Simulation summary

DFT (PBEsol) run on cubic Ca2Pd6B (Fm-3m, #225) finished: E_form = -0.7 eV/atom
DFT (r2SCAN) run on trigonal Zr3InC2Bi (P3m1, #156) finished: E_form = -0.7 eV/atom
DFT (r2SCAN) run on tetragonal NbBi (I-4, #82) finished: E_form = 0.0 eV/atom
r2SCAN+rVV10 run on Mn3In2Cl8 (P63/mmc) finished: E_form = -1.4 eV/atom